Calculated properties

- monoclinic ZrO2 (P2_1/c), substitutional Zn on the Zr site, total spin moment of 2 μB in the +2 charge state and 1 μB in the +1 charge state: hybrid DFT (HSE06) (remark: the same atoms are lower as another defect; one charge is never the lowest (negative U); such values missed their lab check) effective phonon energy at charge +2, +2/+1 configuration coordinate 27 meV, relaxation energy in charge state +1, from the equilibrium geometry of charge state +2 1.37 eV, Huang–Rhys factor on the q = +1 potential energy surface, starting from the q = +2 structure 39, effective phonon energy at charge +1, +2/+1 configuration coordinate 31 meV, 0 K emission peak width (FWHM) for capture of a CBM electron by the +2 charge state 0.51 eV
- Si(110) surface with all other surface sites capped by H, reaction CH3* + H* → CH4(g) (recombinative desorption) at two top atoms that face each other across a trough (Ge-CH3 and Ge-H), slab model with a 1.25 nm² lateral cell: r2SCAN+rVV10 (remark: this method missed its lab check on barriers; a state with two lone dangling bonds may have a lower, spin-polarized form) activation barrier from the start of the path 2.40 eV, activation energy of the reverse reaction starting from the adsorbed products 1.18 eV